r2SCAN with HSE06 band edges gives Si on Ga's site in chalcopyrite InGaP2 (I-42d) (in the growth that favours it most) a formation energy (charge +1, Fermi level at VBM) of -0.92 eV, a formation energy (charge 0, Fermi level at VBM) of 1.04 eV and a formation energy (charge -1, Fermi level at VBM) of 3.53 eV.

r2SCAN+rVV10 with HSE06 band edges gives Al on Te's site in Te2O3F2 (P-1) (site 2i at 0.12 0.4 0.22) (remark: further charges may be stable) a number of unpaired electrons in the 0 charge state of 1 and a number of unpaired electrons in the -1 charge state of 0.00.